Task: estimate the rev-vdW-DF2 with spin-orbit coupling result for an 8-layer stack of H-MoTe2 in AbA BcB CaC AbA BcB CaC AbA BcB stacking (atomic planes listed from the bottom, A/B/C for anions and a/b/c for cations) (remark: not checked against measurements).
Answer: mean electrostatic potential at layer 8's atoms minus layer 7's (from the bottom) -65.2 mV